Computed values

formula	space group	system	method	remark	result
Ti6FeIn2	P-62m	neutral Fe-on-In antisite, 27-atom cell	HSE03	-	N(E) within ~0.4 eV of EF 0.882 states/eV per atom
TiAuZnGa	Pmmm, No. 47	Ga_Au^0, 32 atoms per supercell	DFT-HSE06	-	N(E) within ~0.4 eV of EF 0.427 states/eV per atom
Sc4C2SbP	P-6m2	neutral Sb-on-P antisite, 32-atom cell	DFT-HSE06	-	N(E) within ~0.4 eV of EF 0.187 states/eV per atom
Zr3SnTe8	P63mc, No. 186	-	DFT-r2SCAN	-	N(E) within ~0.4 eV of EF 0.333 states/eV per atom
CsRbHgF6	P3m1, No. 156	Li_i^0, 27 atoms per supercell	r2SCAN+D4	-	N(E) within ~0.4 eV of EF 0.583 states/eV per atom
ScNbSi	P4/nmm, No. 129	Vac_Nb^0, 24 atoms per supercell	DFT (LDA)	doubtful: the average over energy may be far from the value at the Fermi level itself, and can even change the other way	N(E) within ~0.4 eV of EF 0.829 states/eV per atom
Ru2IrCuAl2	P4/mmm, No. 123	Mo_Ru, substituted fraction x = 1/8	DFT-PBEsol	-	N(E) within ~0.4 eV of EF 0.787 states/eV per atom
Heusler VCo2Ga	-	-	DFT-r2SCAN	-	N(E) within ~0.4 eV of EF 0.359 states/eV per atom; spin polarization ratio near the Fermi energy 76.46 %; maximum spin magnetic moment on a single atom 1.110 μB
Ba2GaTe4	P21/m	-	OFR2	doubtful: the k-mesh, or the interpolation on it, may be too coarse	N(E) within ~0.4 eV of EF 0.046 states/eV per atom
Au6CuAgSn6	R3, No. 146	-	r2SCAN+SOC	-	N(E) within ~0.4 eV of EF 0.336 states/eV per atom; excess enthalpy over a mechanical mixture of R-3 Au3AgSn3 and R-3 Au3CuSn3 1.043 meV atom⁻¹
Rh3Ge2	P-3m1, No. 164	Vac_Ge^0, 30 atoms per supercell	DFT-HSE06	doubtful	N(E) within ~0.4 eV of EF 0.321 states/eV per atom
Pd3Te8	R-3, No. 148	Pt_Pd, substituted fraction x = 1/9	DFT-PBEsol	-	N(E) within ~0.4 eV of EF 0.509 states/eV per atom
Ir6Zn5Ge	Cmmm, No. 65	Vac_Zn^0 (site 2 of 3), 36 atoms per supercell	DFT-r2SCAN	-	N(E) within ~0.4 eV of EF 0.585 states/eV per atom
NiCu3	R-3m, No. 166	-	r2SCAN+SOC	-	N(E) within ~0.4 eV of EF 0.597 states/eV per atom
Ru2FeAl	P4/mmm, No. 123	Fe_Al^0, 32 atoms per supercell	DFT-PBEsol	-	N(E) within ~0.4 eV of EF 0.757 states/eV per atom; spin polarization ratio near the Fermi energy 3.76 %; M_tot per cell 26.3 μB; maximum spin magnetic moment on a single atom 2.733 μB
TiNbCo5Al	P4/mmm, No. 123	Vac_Ti^0, 32 atoms per supercell	DFT-PBEsol	-	N(E) within ~0.4 eV of EF 0.822 states/eV per atom; spin polarization ratio near the Fermi energy -32.82 %; M_tot per cell 6.051 μB; maximum spin magnetic moment on a single atom 0.877 μB
MgCd2	Fmmm, No. 69	-	DFT (LDA)	-	N(E) within ~0.4 eV of EF 0.372 states/eV per atom
Ti5NbAl2C4	P3m1, No. 156	-	DFT-r2SCAN	-	N(E) within ~0.4 eV of EF 0.318 states/eV per atom
Zr5In3	P63/mcm	neutral O interstitial, 32-atom cell	DFT-PBEsol	-	N(E) within ~0.4 eV of EF 0.957 states/eV per atom
Mg3Rh2PdIn3	P-62m, No. 189	Vac_In^0, 27 atoms per supercell	DFT (LDA)	-	N(E) within ~0.4 eV of EF 0.466 states/eV per atom
V6RhCu	Pm-3	Pt substituting for Rh, 1 in 4	r2SCAN+rVV10	-	N(E) within ~0.4 eV of EF 1.020 states/eV per atom
NbRh	Pmma, No. 51	-	MS0	-	N(E) within ~0.4 eV of EF 0.851 states/eV per atom
Zr7NbNi	Fmm2, No. 42	-	DFT-r2SCAN	-	N(E) within ~0.4 eV of EF 1.347 states/eV per atom
Zr8Al2C3N3	P-3m1, No. 164	Vac_N^0 (site 1 of 2), 48 atoms per supercell	DFT-PBEsol	-	N(E) within ~0.4 eV of EF 0.325 states/eV per atom